Q: What does AM05 give for MnP-type tungsten monophosphide (space group Pnma) (+2.25% biaxial strain in the (001) plane)?
A: The near-Fermi-level density of states (DOS, window half-width ≈ 0.2 eV) is 0.446 states/eV per atom.

Task: estimate the rev-vdW-DF2 result for GeSc₄Te₇ (space group P3̄m1).
Answer: calculated Eg 0.39 eV

Task: estimate the SevenNet-l3i5 (machine-learned potential) result for K₄CdP₂ (space group R3̄m) (+1.6% uniaxial strain along [11-20]).
Answer: E_strain 0.663 meV per atom and axial stress under uniaxial loading (tensile positive) 0.360 GPa

Q: What does PET-OMat-S (machine-learned potential) give for TiNb₂CN₂ (space group I4mm) (+0.8% uniaxial strain along [001])?
A: The atomic volume is 10.9 A^3/atom.

Task: estimate the PBE+D3(BJ) result for Sb₂S₂Te (space group I4/mmm).
Answer: atomic volume 24.6 A^3/atom

Task: estimate the BLYP result for PdAg4Cd2Au (space group R-3m).
Answer: near-Fermi-level density of states (DOS, window half-width ≈ 0.2 eV) 0.342 states/eV per atom

Task: estimate the DFT (PBE) result for lead(II) pyrovanadate (space group Fd3̄m).
Answer: Voigt-Reuss-Hill Poisson ratio ν_VRH 0.294, vL (polycrystal) 5.763 km/s, S-wave velocity of the polycrystalline material 3.111 km/s and Debye temperature from elastic constants 444.2 K

Q: What does PBE+D3(BJ) give for ZrWS4 (space group P-6m2)?
A: The atomic volume is 19.3 A^3/atom.

Q: What does DFT (PBEsol) give for NbMnGe (space group P6̄2m)?
A: The magnetic moment per atom is 0.24 μ_B/atom.

Q: What does TPSS give for CdSnMgO₃ (space group Pmm2)?
A: The effective mass of electrons is 0.43 m_e.

Q: What does PBEsol+SOC give for a freestanding sheet of HfTaS₂Te₂ (+1% biaxial strain in its plane)?
A: The near-Fermi-level density of states (DOS, window half-width ≈ 0.2 eV) is 0.523 states/eV per atom.

Q: What does PET-OMat-S (machine-learned potential) give for Co5CuSn6 (space group P-3m1)?
A: The Voigt–Reuss–Hill shear modulus is 36.83 GPa, the E_VRH is 98.41 GPa, the elastic stiffness coefficient c11 is 121.8 GPa, the elastic stiffness coefficient c12 is 68.77 GPa, the elastic stiffness coefficient c13 is 98.70 GPa and the elastic stiffness coefficient c33 is 167.8 GPa.

Q: What does DFT (PBEsol) give for TaNbTiN3 (space group P-62c)?
A: The near-Fermi-level density of states (DOS, window half-width ≈ 0.4 eV) is 0.254 states/eV per atom and the ΔE vs. P6̄ order is -10.33 meV per atom.

Task: estimate the r2SCAN meta-GGA result for In2Ga2SeTe3 (space group Fmm2) (+1.5% biaxial strain in the (100) plane).
Answer: largest In–ligand distance in the first coordination shell 2.840 angstrom and ε⊥ (normal to the (100) plane) -0.499 %

Task: estimate the HSE06@PBE result for Ca₂F₃Cl (space group R3m).
Answer: calculated minimum direct band gap 7.295 eV

Task: estimate the PET-MAD-S 1.6 (machine-learned potential) result for AlB₃N₂As₂ (space group Cm).
Answer: E_form -0.22 eV per atom